Simulation summary

* amorphous-phase InGaZnO₄, O atom (of a hydroxyl; neighbours Zn at 1.94 Å (which has 4 O), In at 2.14 Å (6 O), Zn at 2.14 Å (5 O); H at 0.986 Å; 0.99 Å from the defect) at interstitial H (charge +1; as a hydroxyl; nearest metals In at 2.4 Å, Zn at 2.5 Å, Zn at 2.6 Å, In at 2.6 Å and Ga at 2.7 Å), 1 eV broadening, energy scale calibrated to ZnO's measured peak: r2SCAN with a full core hole (remark: not checked against measurements; a learned potential made the glass) O K-edge XAS peak cross-section (1st of 2 peaks) 0.88 Mb, peak absorption cross section at the oxygen K edge (2nd peak out of 2) 1.91 Mb